DFT results

Calculations on K3SbCl6 (space group Fm-3m) with MACE-MPA-0 (machine-learned potential) yield a formation energy per atom of -1.60 eV per atom.

Calculations on NbMo3N4 (space group P-3m1) with DFT (PBEsol) yield a formation energy per atom of -0.78 eV per atom.

Calculations on ClFNa6O8Se2 (space group Fm-3m, #225) with MS2 (remark: doubtful: it includes the strain energy of another functional's geometry) yield a formation energy per atom of -1.68 eV per atom.

With PBE+D3(BJ), we obtain for GaNbSe4 (space group P2/m) a formation energy per atom of -0.52 eV per atom.

Calculations on S4SnTa (space group P2/m, #10) with PBE+D3(BJ) yield a formation energy per atom of -0.79 eV per atom.

Calculations on Ge2Sc2Te5 (space group P-3m1, #164) with vdW-DF-cx (remark: doubtful: it includes the strain energy of another functional's geometry) yield a formation energy per atom of -0.73 eV per atom.

Calculations on AuInTe2 (space group R3m, #160) with PET-OMat-S (machine-learned potential) yield a formation energy per atom of -0.23 eV per atom.

With DFT (PBEsol), we obtain for TaW (space group R-3m, #166) (remark: doubtful: it includes the strain energy of another functional's geometry) a formation energy per atom of -0.05 eV per atom.

Calculations on CuF8Mn3 (space group P-42m, #111) with DFT (PBEsol) yield a formation energy per atom of -1.95 eV per atom.

Calculations on Al5CoNi (space group R3m, #160) with PET-OMat-S (machine-learned potential) yield a formation energy per atom of -0.20 eV per atom.

Calculations on Ga4Hf (space group Im-3m, #229) with DFT (PBE) yield a formation energy per atom of 0.12 eV per atom.

Calculations on LiMgPt4 (space group P-6, #174) with optB88-vdW (remark: doubtful: it includes the strain energy of another functional's geometry) yield a formation energy per atom of -0.51 eV per atom.